Crystal	Symmetry	Functional	Result
In2TeSe	I41/amd	r²SCAN+rVV10	N(E_F) with SOC 0.45 per eV per atom
Fe2Pd2Pt	Immm, #71	r²SCAN	N(E_F) with SOC 0.63 per eV per atom
Fe2AsTe3	Pm, #6	r²SCAN	N(E_F) with SOC 0.18 per eV per atom
Y3Ir2PtSn3	P-62m, #189	r²SCAN	N(E_F) with SOC 0.43 per eV per atom
Ce6Pa4O19	Cm, #8	r²SCAN	N(E_F) with SOC 0.70 per eV per atom
TaMn3	R-3m, #166	r²SCAN	N(E_F) with SOC 0.85 per eV per atom; SOC-corrected cohesive energy 4.23 eV per atom
U2SbO2	I4/mmm, #139	r²SCAN	N(E_F) with SOC 0.82 per eV per atom
BaPt2Bi2	P21/m, #11	r²SCAN+rVV10	N(E_F) with SOC 0.49 per eV per atom
MgPd2Sn	Fm-3m, #225	r²SCAN	N(E_F) with SOC 0.34 per eV per atom
U2TiSe6	C2/m, #12	r²SCAN+rVV10	N(E_F) with SOC 0.48 per eV per atom
Y3Ir2Ga	P4/mmm, #123	r²SCAN	N(E_F) with SOC 0.44 per eV per atom
Re6P13	R-3, #148	r²SCAN	N(E_F) with SOC 0.39 per eV per atom
Cr3Pt12In	P4/mmm	r²SCAN	N(E_F) with SOC 1.05 per eV per atom
CaAuZnSi2	I-4m2, #119	r²SCAN	N(E_F) with SOC 0.20 per eV per atom
LaAg8Te6	R-3, #148	r²SCAN+rVV10	N(E_F) with SOC 0.30 per eV per atom
Na3Mn2UTe6	C2/m, #12	r²SCAN+rVV10	N(E_F) with SOC 0.07 per eV per atom